Si(100)-(2×1), with one Cl on each dimer atom versus methylated amorphous SiO2 (a model of SiOCH), with 2.8 Si-CH3 and 1.4 OH per nm², initial uptake of tricarbonyl(2,3-dimethylbutadiene)ruthenium with no inhibitor, under 10 Pa of precursor
functional: transition-state theory on HSE06-D3(BJ)//r2SCAN+rVV10 (no better than guessing on published processes)
remark: r2SCAN+rVV10 missed its lab check on sticking probabilities; first steps on ideal surfaces, not a film's selectivity; one patch of a glass that a learned potential made; the limits are for a further step that takes 1 s or no time; the slab may have a lower form; this approach missed its lab check on selectivity; uptake on Cl-terminated Si may be too low; uptake on SiOCH may be too low
lower bound of the common logarithm of the Cl-terminated Si to SiOCH uptake-rate ratio at T = 250 °C: -4.7
lower bound of the common logarithm of the Cl-terminated Si to SiOCH uptake-rate ratio at T = 350 °C: -3.5
upper-bound log10 relative uptake rate on Cl-passivated Si with respect to SiOCH at 250 °C: -2.5
upper-bound log10 relative uptake rate on Cl-passivated Si with respect to SiOCH at 350 °C: -0.6